## C7H11NNiO8 in P-1
r2SCAN+U+rVV10 results
E above hull: 109 meV per atom
density ρ: 1.98 g/cm³

## Pt2Te3S in C2/m
r2SCAN+rVV10 results
platinum 5d density of states at the Fermi energy per eV per platinum atom: 0.11
tellurium 5s density of states at the Fermi energy per eV per tellurium atom: 0.005
tellurium 5p density of states at the Fermi energy per eV per tellurium atom: 0.24
sulfur 3p density of states at the Fermi energy per eV per sulfur atom: 0.16

## Ag4SnTe5 in I4/m
r2SCAN+rVV10 results
average Ag Bader charge: 0.19 e
average Sn Bader charge: 0.78 e
average Te Bader charge: -0.31 e

## C14H18ClN3O4 in P-1
r2SCAN+rVV10 results
nearest-neighbour bond length d(H–Cl): 1.99 Å